DFT results

We ran r2SCAN meta-GGA on Sb substituting for Sn (site 1 of 4) in rhombohedral ordered Sn$_{0.5}$Ge$_{0.5}$ (space group No. 160) (substituted fraction x = 1/16) and found that its a is 4.349 angstrom, its unit cell dimension c is 42.62 angstrom, its mean dopant-site bond length (CN = 4) is 2.761 angstrom and its atomic volume change ΔΩ/Ω$_{0}$ is 1.012 %.
When Ni substituting for Pd in NbPdSi (space group Pnma) (1 in 8) is calculated with HSE12, the DOS near E$_{F}$ (about ±0.4 eV) is 0.363 states/eV per atom.